Calculated properties

Within r²SCAN+rVV10, C6H8CaN2O8S2 in P-1, No. 2 is found to have an electron mass (at 18° from the normal to the bc plane) of 3.0 m_e, an electron mass (at 26° from [1−10]) of 6.6 m_e and an electron mass (at 18° from [01−1]) of 15 m_e.